Calculated properties

In the lab, unstrained BeSe (zincblende, F-43m) shows a smallest direct gap of 5.5 eV (direct gap at zone centre). beryllium selenide (BeSe) in P-3m1, #164 (cell parameters taken from BeS) was studied in HSE06+D3, where its computed Eg^dir equals 4.831 eV and its hole effective mass (harmonic mean over directions) equals 0.414 m_0.
Bi2Ge2O7 in Fd-3m, #227 (cell parameters taken from Bi2Sn2O7) was studied in r²SCANh, where its computed Eg^dir equals 3.285 eV.
Within SCAN, LuAgS2 in I41md (at 3 GPa) is found to have a computed Eg^dir of 2.633 eV.
CdZn2O3 in I-4m2, #119 was studied in DFT-r2SCAN, where its computed Eg^dir equals 0.541 eV.
Within DFT-HSE06, ScGaAlN3 in P3m1, #156 ([0001]–[11-20] shear strain: +1.8%) is found to have a computed Eg^dir of 3.184 eV.
Within DFT-HSE06, CsUO3Br in P2_1/m, #11 (+3% strain along [010], no Poisson relaxation) is found to have a computed Eg^dir of 3.517 eV.
Within vdW-DF-cx, PbHg2Zn3Se6 in Pmm2, #25 (cell parameters taken from CdHg2Zn3Se6) is found to have a computed Eg^dir of 0.807 eV.
Within DFT-HSE06, Ag2CdZn3Ga2S8 in P1, #1 (+3% strain along [010], no Poisson relaxation) is found to have a computed Eg^dir of 2.594 eV.
Mg2SiS4 in P-3m1, #164 was studied in PBE0, where its computed Eg^dir equals 4.093 eV.
C16H20Te2 in P-1, #2 was studied in r²SCAN+rVV10, where its computed Eg^dir equals 2.280 eV.
HfGe2Si3N8 in Cc, #9 was studied in DFT-HSE06, where its computed Eg^dir equals 4.534 eV.
Within SG4, Ga7N2P5 in I-4m2, #119 is found to have a computed Eg^dir of 0.367 eV.
Lu2In2SeS5 in Cm, #8 was studied in rev-vdW-DF2, where its computed Eg^dir equals 0.658 eV.
TiSnPt2S8 in C2/m, #12 (+0.8% uniaxial deformation along [001]) was studied in GFN1-xTB (tight binding), where its computed Eg^dir equals 0.546 eV.
Experiment gives Sc2O3 (Ia-3) a band gap of 5.7 eV. Sc2O3 in C2/m was studied in SOGGA11, where its computed Eg^dir equals 4.101 eV.
Within rev-vdW-DF2, carbon dioxide (CO2) in R-3c, #167 is found to have a computed Eg^dir of 6.519 eV.
W2Se3Te in P-6m2, #187 was studied in DFT-HSE06, where its computed Eg^dir equals 1.215 eV.
Within r²SCAN-L, InGa4PAs4 in R3m, #160 is found to have a computed Eg^dir of 0.359 eV.
Within rev-vdW-DF2, molybdenum disulfide (MoS2) in P-6m2, #187 is found to have a computed Eg^dir of 1.684 eV.
Be2NiPdO6 in R3, #146 was studied in DFT-HSE06, where its computed Eg^dir equals 2.884 eV.
Cs2NiF6 in Fm-3m was studied in DFT (LDA), where its computed Eg^dir equals 1.798 eV.
Within HSEsol, C2H7N3O2 in P-1 (at 2 GPa) is found to have a computed Eg^dir of 5.026 eV.
Ag2CdSiTe4 in I-4, #82 was studied in DFT-HSE06, where its computed Eg^dir equals 1.487 eV.
C22H10Cl4N2 in P-1 was studied in sX-LDA, where its computed Eg^dir equals 1.692 eV.